Relaxed structures from a DFT study of these cases:
- tetrakis(dimethylamido)hafnium adsorbed on a full inhibitor layer of pinacolborane (bound by HBpin → BC6H12O2* + ½ H2; 2.7 per nm²) on bare W(110)
- the reaction Hf(NMe2)4 → C8H23HfN4* + H* (by C-H scission; Hf(NMe2)4 = tetrakis(dimethylamido)hafnium) at a full inhibitor layer of pinacolborane (bound by HBpin → BC6H12O2* + ½ H2; 2.7 per nm²) on bare W(110)
- the reaction Hf(NMe2)4 → Hf(NMe2)3* + NMe2* (Hf(NMe2)4 = tetrakis(dimethylamido)hafnium) at a full inhibitor layer of pinacolborane (bound by HBpin → BC6H12O2* + ½ H2; 2.7 per nm²) on bare W(110)
- the reaction [C6H12BO2]* + Hf(NMe2)4 → NMe2* + [C6H12BO2]Hf(NMe2)3* (Hf(NMe2)4 = tetrakis(dimethylamido)hafnium) at a full inhibitor layer of pinacolborane (bound by HBpin → BC6H12O2* + ½ H2; 2.7 per nm²) on bare W(110)
- tetrakis(dimethylamido)hafnium adsorbed on a full inhibitor layer of pinacolborane (bound by HBpin → BC6H12O2* + ½ H2; 2.7 per nm²), less one molecule per cell, on bare W(110)
- the reaction Hf(NMe2)4 → C8H23HfN4* + H* (by C-H scission; Hf(NMe2)4 = tetrakis(dimethylamido)hafnium) at a full inhibitor layer of pinacolborane (bound by HBpin → BC6H12O2* + ½ H2; 2.7 per nm²), less one molecule per cell, on bare W(110)

They can include metastable forms and reference structures, such as a clean host or a free molecule. Learned potentials proposed many of the starting structures, and made any amorphous part.

A slab (B4C32H72HfN4O8W84, net moment 1 μB), relaxed in r2SCAN+rVV10 with the first 42 atoms held:
205
Lattice="12.9382 0 0 -5.9863 11.47 0 0 0 32.5" pbc="T T F"
W 3.862 0.273 6
W 11.586 0.819 6
W 6.373 1.365 6
W 1.159 1.912 6
W 8.883 2.458 6
W 3.669 3.004 6
W -1.545 3.55 6
W 6.179 4.096 6
W 0.965 4.643 6
W 8.69 5.189 6
W 3.476 5.735 6
W -1.738 6.281 6
W 5.986 6.827 6
W 0.772 7.374 6
W 8.497 7.92 6
W 3.283 8.466 6
W -1.931 9.012 6
W 5.793 9.558 6
W 0.579 10.104 6
W -4.635 10.651 6
W 3.09 11.197 6
W 0 0 8.235
W 7.724 0.546 8.235
W 2.51 1.092 8.235
W 10.235 1.639 8.235
W 5.021 2.185 8.235
W -0.193 2.731 8.235
W 7.531 3.277 8.235
W 2.317 3.823 8.235
W 10.042 4.37 8.235
W 4.828 4.916 8.235
W -0.386 5.462 8.235
W 7.338 6.008 8.235
W 2.124 6.554 8.235
W -3.09 7.101 8.235
W 4.635 7.647 8.235
W -0.579 8.193 8.235
W 7.145 8.739 8.235
W 1.931 9.285 8.235
W -3.283 9.832 8.235
W 4.441 10.378 8.235
W -0.772 10.924 8.235
W 6.388 1.356 10.446
W 0.543 10.105 10.436
W 3.854 0.282 10.495
W 11.578 0.809 10.475
W 1.167 1.925 10.476
W 8.889 2.469 10.481
W 3.663 3.01 10.479
W -1.546 3.539 10.464
W 6.177 4.086 10.489
W 0.963 4.655 10.467
W 8.693 5.19 10.478
W 3.476 5.738 10.492
W -1.728 6.269 10.464
W 5.988 6.808 10.466
W 0.769 7.381 10.471
W 8.489 7.936 10.455
W 3.29 8.467 10.48
W -1.939 9.004 10.49
W 5.785 9.558 10.484
W -4.628 10.665 10.467
W 3.085 11.188 10.473
W 7.722 0.542 12.618
W 10.257 1.608 12.635
W -0.172 2.709 12.609
W 7.539 3.282 12.644
W -0.349 5.465 12.579
W -3.102 7.071 12.645
W 7.159 8.751 12.557
W 1.891 9.312 12.616
W -0.77 10.904 12.61
W -5.979 11.468 12.632
W 2.514 1.074 12.662
W 4.961 2.216 12.742
W 2.305 3.848 12.683
W 10.075 4.315 12.711
W 4.857 4.937 12.656
W 7.335 6.007 12.655
W 2.137 6.605 12.67
W 4.635 7.609 12.679
W -0.587 8.165 12.713
W -3.3 9.859 12.721
W 4.465 10.406 12.711
H 6.686 1.922 13.71
B 9.371 5.957 14.539
B -2.47 8.173 14.464
B 2.989 8.668 14.451
O 4.434 9.015 14.507
B 3.918 2.808 14.685
O 2.873 3.823 14.763
H 7.854 3.352 14.932
O 10.255 4.856 14.875
H -1.025 10.953 14.868
O -3.32 9.16 15.04
O -1.247 8.158 15.18
H 0.341 3.28 15.309
H 0.507 10.119 15.323
H 9.541 2.321 15.472
O 8.39 6.009 15.532
H 6.471 7.596 15.515
H 6.52 4.277 15.64
H 6.797 9.978 15.583
H 1.017 5.569 15.714
C -0.475 10.432 15.675
H 3.199 0.175 15.811
H 1.319 1.895 15.814
O 2.596 8.503 15.781
H 5.458 11.112 15.794
C 7.473 3.805 15.86
H 4.919 6.864 15.916
C 4.911 9.013 15.933
H 3.118 11.129 15.862
O 4.133 2.417 16.011
H 11.158 2.571 16.129
C 1.047 2.921 16.07
C 2.246 3.846 16.088
C 5.871 10.16 16.136
C 9.931 4.333 16.21
H 2.645 5.975 16.231
C 5.593 7.687 16.158
C -1.252 9.236 16.186
C 10.106 2.83 16.256
C -2.775 9.544 16.345
C 8.461 4.825 16.381
C 1.83 5.27 16.384
H 4.725 4.972 16.499
H -0.36 11.189 16.455
H 7.319 2.982 16.564
C -3.099 10.987 16.62
C 3.541 9.151 16.665
C 3.105 10.604 16.822
H -4.177 11.098 16.763
C 3.432 3.296 16.934
H -1.008 4.716 16.867
H 0.544 2.935 17.038
C -2.02 5.006 17.149
H -2.084 6.09 17.066
H -3.28 7.602 17.146
H 0.472 8.444 17.148
H 9.768 2.453 17.228
H 5.921 7.598 17.196
H 6.114 10.236 17.201
H 2.084 10.617 17.204
H -4.55 8.805 17.282
C 4.408 4.38 17.357
H 1.471 5.357 17.415
C -3.472 8.651 17.356
C -0.557 8.686 17.419
H 3.747 11.139 17.528
H -2.593 11.305 17.533
H 5.291 3.904 17.788
C 8.091 5.229 17.794
H 7.043 5.532 17.816
H -1.04 7.784 17.794
H 2.326 1.698 17.911
H 3.633 7.364 17.88
C 3.497 8.437 18.003
H 11.98 1.08 18.059
H 3.967 5.046 18.103
H 8.697 6.06 18.15
C 2.988 2.522 18.16
H -2.202 4.711 18.186
H -0.546 9.435 18.216
H -3.15 8.884 18.374
H 8.07 1.063 18.485
H 8.22 4.38 18.47
H 2.529 8.613 18.477
H 3.863 2.122 18.678
H -0.983 2.711 18.729
H 4.275 8.815 18.67
H 6.341 1.71 18.824
H 2.464 3.192 18.847
C 12.06 1.655 18.993
C 7.397 1.673 19.067
H 0.14 1.504 19.386
H 5.146 10.679 19.471
H -2.612 6.354 19.941
N 11.051 1.261 19.956
N 7.907 2.454 20.062
H 6.481 4.024 20.11
H -0.46 5.075 20.089
C 5.219 11.344 20.342
H 8.882 5.667 20.696
C 6.926 3.269 20.769
C -2.973 5.763 20.797
H 6.197 11.158 20.812
Hf 9.812 2.588 20.871
N 10.595 4.463 20.853
C -0.9 4.577 20.968
H -0.433 3.59 21.055
H 4.445 11.044 21.053
H 6.119 2.648 21.177
H 7.396 3.791 21.611
H -2.765 6.348 21.705
H -0.61 5.159 21.855
H 8.314 0.453 22.171
N 9.563 2.024 22.807
C 8.743 0.863 23.092
H 9.319 0.061 23.578
H 7.903 1.113 23.758
H 10.701 3.495 23.77
C 10.098 2.617 24.011
H 10.734 1.911 24.566
H 9.298 2.936 24.696

A slab (B3C26H60HfN4O6W84), relaxed in r2SCAN+rVV10 with the first 42 atoms held:
184
Lattice="12.9382 0 0 -5.9863 11.47 0 0 0 30" pbc="T T F"
W 3.862 0.273 6
W 11.586 0.819 6
W 6.373 1.365 6
W 1.159 1.912 6
W 8.883 2.458 6
W 3.669 3.004 6
W -1.545 3.55 6
W 6.179 4.096 6
W 0.965 4.643 6
W 8.69 5.189 6
W 3.476 5.735 6
W -1.738 6.281 6
W 5.986 6.827 6
W 0.772 7.374 6
W 8.497 7.92 6
W 3.283 8.466 6
W -1.931 9.012 6
W 5.793 9.558 6
W 0.579 10.104 6
W -4.635 10.651 6
W 3.09 11.197 6
W 0 0 8.235
W 7.724 0.546 8.235
W 2.51 1.092 8.235
W 10.235 1.639 8.235
W 5.021 2.185 8.235
W -0.193 2.731 8.235
W 7.531 3.277 8.235
W 2.317 3.823 8.235
W 10.042 4.37 8.235
W 4.828 4.916 8.235
W -0.386 5.462 8.235
W 7.338 6.008 8.235
W 2.124 6.554 8.235
W -3.09 7.101 8.235
W 4.635 7.647 8.235
W -0.579 8.193 8.235
W 7.145 8.739 8.235
W 1.931 9.285 8.235
W -3.283 9.832 8.235
W 4.441 10.378 8.235
W -0.772 10.924 8.235
W 0.543 10.111 10.433
W 3.849 0.269 10.479
W 11.579 0.807 10.48
W 6.373 1.368 10.465
W 1.161 1.918 10.472
W 8.89 2.465 10.479
W 3.672 3.01 10.475
W -1.546 3.54 10.47
W 6.184 4.1 10.471
W 0.973 4.649 10.473
W 8.697 5.193 10.486
W 3.479 5.747 10.488
W -1.728 6.267 10.469
W 5.993 6.813 10.469
W 0.77 7.382 10.472
W 8.492 7.935 10.461
W 3.289 8.465 10.483
W -1.94 9.002 10.492
W 5.782 9.558 10.483
W -4.633 10.66 10.461
W 3.081 11.192 10.479
W 7.747 0.552 12.623
W 2.503 1.095 12.626
W 10.249 1.608 12.647
W 5.009 2.194 12.624
W -0.184 2.712 12.617
W 7.522 3.271 12.624
W 2.344 3.834 12.646
W 4.828 4.923 12.64
W -0.345 5.457 12.583
W 7.157 8.751 12.563
W 1.902 9.296 12.617
W -0.752 10.937 12.611
W 6.949 11.468 12.63
W 10.071 4.32 12.72
W 7.334 6.011 12.66
W 2.14 6.576 12.679
W -3.094 7.079 12.672
W 4.637 7.615 12.68
W -0.579 8.183 12.7
W -3.303 9.872 12.718
W 4.465 10.398 12.724
B -2.451 8.233 14.478
B 2.94 8.806 14.505
O 4.406 8.957 14.546
B 9.318 5.947 14.555
H -0.998 11.051 14.835
O 10.182 4.845 14.906
H 7.634 3.386 14.958
O -3.322 9.245 14.989
H 2.197 3.54 15.096
O -1.261 8.25 15.235
H 0.445 3.304 15.314
H 0.507 10.194 15.348
H 9.39 2.327 15.469
H 2.031 5.972 15.535
O 8.314 6.012 15.527
H 6.149 7.234 15.563
H 6.882 9.565 15.626
H 3.197 0.309 15.652
H 0.278 5.837 15.698
C -0.477 10.533 15.664
H 6.369 4.321 15.776
O 2.515 8.729 15.826
H 5.719 10.886 15.768
H 3.412 11.255 15.83
C 1.403 3.388 15.864
C 7.335 3.836 15.917
C 4.869 8.905 15.979
H 11.022 2.54 16.11
H 4.518 6.771 16.08
C 9.827 4.317 16.232
C 5.328 7.488 16.236
C -1.291 9.37 16.192
C 5.987 9.901 16.157
H 1.621 2.406 16.312
C 9.974 2.812 16.254
C 1.225 5.748 16.256
C -2.814 9.702 16.292
C 8.365 4.84 16.398
H -0.364 11.303 16.434
C -3.168 11.162 16.47
H -4.255 11.264 16.487
H 7.227 3.006 16.619
C 3.537 9.265 16.701
N 1.405 4.441 16.84
C 3.311 10.77 16.805
H -1.114 4.605 16.956
H 1.24 6.523 17.025
H 4.247 3.832 17.057
H -2.137 6.037 17.121
H 4.843 2.178 17.231
H 9.647 2.424 17.223
C -2.121 4.949 17.196
H -3.314 7.789 17.158
H -4.601 8.983 17.238
H 6.226 9.993 17.221
H 2.296 10.946 17.167
H 5.69 7.403 17.262
H 0.407 8.688 17.277
C -3.525 8.844 17.326
H 3.213 0.073 17.416
C -0.65 8.87 17.474
H 4.014 11.231 17.503
H -0.033 1.496 17.6
C 4.567 3.087 17.791
C 8.013 5.277 17.809
H 6.967 5.584 17.84
H -1.105 7.944 17.821
H 3.37 7.523 17.987
H 8.631 6.109 18.143
C 3.392 8.61 18.063
H -2.339 4.654 18.225
H 5.481 3.462 18.275
H -3.216 9.117 18.337
H -0.736 9.623 18.263
H 8.141 4.444 18.504
H 2.46 8.942 18.525
C -0.343 1.457 18.648
H 11.498 1.553 18.665
Hf 1.728 3.791 18.734
H 4.215 8.903 18.72
N 3.522 2.829 18.759
H -0.1 0.45 19.028
H 4.222 0.892 19.255
H -0.109 5.756 19.315
N 0.296 2.494 19.428
C 3.926 1.841 19.733
H 0.82 7.207 19.703
N 1.854 5.375 19.986
C 0.639 6.166 20.01
H 4.791 2.18 20.323
H 3.109 1.622 20.426
H 3.139 6.926 20.622
C -0.183 2.486 20.794
H -1.274 2.636 20.844
H 3.77 5.279 20.808
C 2.868 5.89 20.874
H 0.176 6.185 21.008
H 0.031 1.529 21.296
H 0.29 3.281 21.375
H 2.532 5.89 21.922

A slab (B3C26H60HfN4O6W84), relaxed in r2SCAN+rVV10 with the first 42 atoms held:
184
Lattice="12.9382 0 0 -5.9863 11.47 0 0 0 30" pbc="T T F"
W 3.862 0.273 6
W 11.586 0.819 6
W 6.373 1.365 6
W 1.159 1.912 6
W 8.883 2.458 6
W 3.669 3.004 6
W -1.545 3.55 6
W 6.179 4.096 6
W 0.965 4.643 6
W 8.69 5.189 6
W 3.476 5.735 6
W -1.738 6.281 6
W 5.986 6.827 6
W 0.772 7.374 6
W 8.497 7.92 6
W 3.283 8.466 6
W -1.931 9.012 6
W 5.793 9.558 6
W 0.579 10.104 6
W -4.635 10.651 6
W 3.09 11.197 6
W 0 0 8.235
W 7.724 0.546 8.235
W 2.51 1.092 8.235
W 10.235 1.639 8.235
W 5.021 2.185 8.235
W -0.193 2.731 8.235
W 7.531 3.277 8.235
W 2.317 3.823 8.235
W 10.042 4.37 8.235
W 4.828 4.916 8.235
W -0.386 5.462 8.235
W 7.338 6.008 8.235
W 2.124 6.554 8.235
W -3.09 7.101 8.235
W 4.635 7.647 8.235
W -0.579 8.193 8.235
W 7.145 8.739 8.235
W 1.931 9.285 8.235
W -3.283 9.832 8.235
W 4.441 10.378 8.235
W -0.772 10.924 8.235
W 0.544 10.11 10.433
W 3.85 0.27 10.478
W 11.58 0.807 10.481
W 6.374 1.368 10.465
W 1.162 1.919 10.473
W 8.89 2.465 10.478
W 3.672 3.01 10.477
W -1.547 3.54 10.47
W 6.183 4.1 10.47
W 0.972 4.648 10.474
W 8.697 5.193 10.486
W 3.479 5.747 10.488
W -1.729 6.268 10.471
W 5.992 6.813 10.471
W 0.77 7.382 10.471
W 8.492 7.935 10.46
W 3.289 8.464 10.485
W -1.939 9.002 10.491
W 5.782 9.558 10.484
W -4.632 10.661 10.46
W 3.081 11.191 10.479
W 12.934 0 12.631
W 7.748 0.553 12.621
W 2.504 1.096 12.627
W 10.248 1.61 12.648
W 5.012 2.196 12.626
W -0.186 2.713 12.618
W 7.525 3.27 12.622
W 2.342 3.833 12.648
W 4.83 4.923 12.641
W -0.346 5.454 12.584
W 7.157 8.751 12.563
W 1.908 9.292 12.62
W -0.749 10.938 12.61
W 10.067 4.319 12.728
W 7.335 6.008 12.66
W 2.14 6.574 12.679
W -3.097 7.08 12.67
W 4.637 7.614 12.683
W -0.578 8.181 12.701
W -3.302 9.872 12.711
W 4.466 10.399 12.722
B -2.449 8.237 14.469
B 2.95 8.847 14.516
B 9.325 5.963 14.565
O 4.419 8.959 14.554
H -0.981 11.073 14.804
O 10.192 4.86 14.902
H 7.627 3.424 15.029
O -3.32 9.248 14.983
H 2.188 3.547 15.095
O -1.25 8.267 15.216
H 0.423 3.467 15.314
H 0.525 10.214 15.322
H 9.442 2.356 15.524
H 2.168 5.99 15.529
H 3.242 0.33 15.603
O 8.344 6.04 15.558
H 6.117 7.216 15.603
H 6.909 9.528 15.619
C -0.46 10.552 15.633
H 0.416 5.965 15.742
H 5.78 10.883 15.748
O 2.526 8.803 15.84
H 3.487 11.31 15.785
C 1.384 3.455 15.865
H 6.403 4.36 15.895
C 7.371 3.87 16
C 4.881 8.926 15.988
H 11.082 2.587 16.139
H 4.477 6.804 16.142
C 6.024 9.896 16.146
C 9.876 4.357 16.248
C -1.276 9.394 16.167
H 1.51 2.454 16.3
C 10.034 2.854 16.295
C 1.371 5.814 16.273
C 5.306 7.503 16.276
C -2.799 9.729 16.269
C 8.416 4.878 16.442
C -3.154 11.193 16.413
H -4.241 11.291 16.378
H -0.349 11.325 16.4
H 7.286 3.047 16.713
C 3.56 9.337 16.702
N 1.484 4.496 16.849
C 3.369 10.848 16.77
H -1.048 4.693 16.9
H 1.456 6.585 17.041
H 4.282 3.718 17.144
H -2.091 6.108 17.075
H 2.355 11.056 17.12
C -2.053 5.022 17.169
H -3.303 7.838 17.18
H 0.422 8.699 17.242
H 6.269 9.994 17.209
H 9.726 2.481 17.276
H 5.675 7.432 17.301
C -3.503 8.898 17.33
H -4.579 9.043 17.252
H 3.187 0.118 17.369
H 4.795 2.046 17.396
C -0.63 8.899 17.448
H 4.077 11.308 17.463
H -1.095 7.984 17.81
C 4.535 2.984 17.913
C 8.098 5.33 17.857
H 7.052 5.635 17.91
H 0.848 1.072 18.046
H 3.366 7.633 18.036
C 3.405 8.721 18.081
H 12.023 1.193 18.155
H -2.234 4.741 18.209
H 8.719 6.166 18.172
H -0.697 9.662 18.229
H -3.18 9.189 18.331
H 5.444 3.332 18.429
H 2.48 9.083 18.535
H 8.243 4.503 18.556
C 0.021 1.281 18.73
H 4.234 9.019 18.728
N 3.434 2.804 18.837
Hf 1.686 3.846 18.764
H -0.13 5.875 19.161
N 0.169 2.586 19.339
H 3.983 0.83 19.381
H 0.017 0.478 19.486
H 0.819 7.309 19.555
C 3.728 1.801 19.838
H 11.053 2.788 19.812
C 0.582 6.288 19.89
N 1.768 5.459 19.98
C -0.891 2.842 20.286
H 2.867 1.643 20.494
H 4.584 2.089 20.467
H 3.069 7.001 20.604
H -0.787 3.835 20.732
H 3.631 5.348 20.917
C 2.749 5.99 20.896
H 0.054 6.365 20.853
H -0.891 2.108 21.107
H 2.353 6.06 21.92

A slab (B3C26H60HfN4O6W84), relaxed in r2SCAN+rVV10 with the first 42 atoms held:
184
Lattice="12.9382 0 0 -5.9863 11.47 0 0 0 30" pbc="T T F"
W 3.862 0.273 6
W 11.586 0.819 6
W 6.373 1.365 6
W 1.159 1.912 6
W 8.883 2.458 6
W 3.669 3.004 6
W -1.545 3.55 6
W 6.179 4.096 6
W 0.965 4.643 6
W 8.69 5.189 6
W 3.476 5.735 6
W -1.738 6.281 6
W 5.986 6.827 6
W 0.772 7.374 6
W 8.497 7.92 6
W 3.283 8.466 6
W -1.931 9.012 6
W 5.793 9.558 6
W 0.579 10.104 6
W -4.635 10.651 6
W 3.09 11.197 6
W 0 0 8.235
W 7.724 0.546 8.235
W 2.51 1.092 8.235
W 10.235 1.639 8.235
W 5.021 2.185 8.235
W -0.193 2.731 8.235
W 7.531 3.277 8.235
W 2.317 3.823 8.235
W 10.042 4.37 8.235
W 4.828 4.916 8.235
W -0.386 5.462 8.235
W 7.338 6.008 8.235
W 2.124 6.554 8.235
W -3.09 7.101 8.235
W 4.635 7.647 8.235
W -0.579 8.193 8.235
W 7.145 8.739 8.235
W 1.931 9.285 8.235
W -3.283 9.832 8.235
W 4.441 10.378 8.235
W -0.772 10.924 8.235
W 0.546 10.109 10.429
W 3.851 0.266 10.468
W 11.579 0.808 10.479
W 6.373 1.37 10.467
W 1.165 1.932 10.48
W 8.89 2.467 10.478
W 3.677 3.003 10.471
W -1.549 3.545 10.47
W 6.184 4.104 10.477
W 0.977 4.643 10.476
W 8.698 5.194 10.482
W 3.471 5.728 10.506
W -1.726 6.271 10.465
W 5.989 6.81 10.472
W 0.772 7.384 10.468
W 8.487 7.939 10.457
W 3.293 8.462 10.478
W -1.937 9.003 10.484
W 5.782 9.561 10.485
W -4.633 10.661 10.459
W 3.082 11.192 10.48
W 7.751 0.55 12.619
W 2.509 1.091 12.634
W 10.244 1.615 12.645
W 5.01 2.167 12.616
W -0.2 2.71 12.637
W 7.543 3.284 12.643
W -0.337 5.457 12.573
W 7.16 8.754 12.566
W 1.916 9.297 12.623
W -0.751 10.938 12.595
W 6.935 11.452 12.629
W 10.06 4.328 12.711
W 4.828 4.942 12.687
W 7.343 6.031 12.651
W 2.139 6.596 12.664
W -3.088 7.093 12.654
W 4.643 7.613 12.683
W -0.576 8.188 12.689
W -3.299 9.869 12.71
W 4.469 10.401 12.722
W 2.321 3.847 12.861
H 1.448 2.356 13.729
H 5.798 3.511 13.712
B -2.409 8.225 14.455
B 2.972 8.972 14.528
B 9.402 6.039 14.578
O 4.441 8.928 14.553
H -0.951 11.081 14.787
O 10.256 4.906 14.868
H 7.764 3.615 15.035
C 2.607 4.027 14.955
H 1.896 6.631 15.021
O -3.275 9.214 15.007
H 0.382 5.682 15.143
O -1.186 8.257 15.179
H 0.579 10.249 15.28
H 3.201 3.185 15.355
H 3.275 0.294 15.577
H 9.428 2.422 15.566
O 8.508 6.155 15.65
H 5.941 7.006 15.58
H 7.007 9.184 15.611
C -0.412 10.559 15.603
C 1.323 5.93 15.661
H 6.044 10.668 15.702
H 3.828 11.371 15.784
H 11.134 2.625 15.927
O 2.563 8.99 15.86
C 7.517 4.005 16.031
H 6.559 4.517 15.952
N 2.105 4.757 15.968
C 4.915 8.843 15.976
H 4.265 6.779 16.116
C -1.199 9.384 16.135
C 6.168 9.667 16.122
C 10.129 2.907 16.247
C 10.01 4.412 16.223
C 5.169 7.377 16.259
C -2.722 9.703 16.271
H -4.188 11.221 16.362
C -3.1 11.159 16.399
H -0.309 11.326 16.379
C 8.583 4.973 16.494
H 1.078 6.492 16.568
H 0.937 1.777 16.698
H 7.434 3.148 16.7
C 3.661 9.405 16.705
H -0.88 4.66 16.766
C 3.646 10.929 16.768
H -1.842 6.132 16.956
H 5.327 2.434 17.065
H 4.764 4.101 17.072
C -1.849 5.048 17.082
H 2.657 11.252 17.103
H -3.176 7.822 17.222
H 0.53 8.711 17.177
H 6.416 9.755 17.185
H 3.226 0.106 17.349
H -0.688 1.593 17.341
H 9.961 2.531 17.261
H 5.524 7.255 17.286
H -4.461 9.011 17.322
C -3.383 8.88 17.365
C -0.522 8.892 17.402
H 4.394 11.307 17.469
C 0.364 1.696 17.631
C 4.956 3.235 17.722
H -0.972 7.974 17.775
C 8.323 5.38 17.932
Hf 2.168 3.981 17.959
H 7.3 5.752 18.021
H 3.266 7.738 18.028
H 0.666 0.761 18.128
H -1.985 4.802 18.137
C 3.449 8.812 18.085
H -0.582 9.653 18.185
H 9.002 6.161 18.269
N 3.758 2.847 18.429
H 5.769 3.52 18.406
H -3.029 9.189 18.351
N 0.58 2.85 18.484
H 8.429 4.516 18.593
H 2.587 9.29 18.553
H 0.241 5.974 18.704
H 4.321 8.99 18.72
H 4.454 0.903 18.873
N 2.189 5.462 19.331
H 1.202 7.343 19.279
C 3.975 1.767 19.358
H -1.334 2.824 19.374
C 0.993 6.277 19.442
C -0.268 2.834 19.65
H 3.027 1.436 19.785
H 4.635 2.074 20.183
H 4.051 5.163 20.237
H -0.092 1.938 20.266
H -0.085 3.711 20.273
C 3.163 5.787 20.349
H 3.473 6.84 20.288
H 0.531 6.176 20.436
H 2.757 5.627 21.359
